Calculations on TiBaSb2 (I4/mmm, #139) with SevenNet-l3i5 (machine-learned potential) yield a bulk modulus of 40 GPa.
With CHGNet 0.3.0 (machine-learned potential), we obtain for Zn5MgSe6 (P3m1, #156) (+0.8% biaxial strain in the (10-10) plane) a volume of 24 Å³/atom.
With rev-vdW-DF2, we obtain for SnHfO4 (Cmmm, #65) a calculated smallest direct gap of 2.169 eV.
With GLLB-SC, we obtain for ordered Sn0.5Ge0.5Se (Pmc21, #26) (+2% uniaxial strain along [100], other dimensions held) a calculated band gap of 1.4 eV.
Calculations on Ag2ClBr (R-3m) (+3% biaxial strain in the (0001) plane, other dimensions held) with PBE0@PBE yield a calculated band gap of 2.9 eV.
Calculations on Ti3NbHf2C6 (C2/m, #12) with DFT (PBE) yield a density of states within about 0.4 eV of the Fermi level of 0.212 states/eV per atom.
Calculations on ordered Hf0.6Zr0.4N (Immm, #71) with SevenNet-l3i5 (machine-learned potential) yield a volume of 12 Å³/atom.
Calculations on FeTa2Mn (P4/mmm, #123) with DFT (PBE) yield a calculated band gap of 0.0 eV.